Computed values

Ba2W2N5 (barium tungsten nitride) [#12] | DFT (r2SCAN) | nearest-neighbour W–N distance: 1.78 Å | nearest-neighbour Ba–N distance: 2.69 Å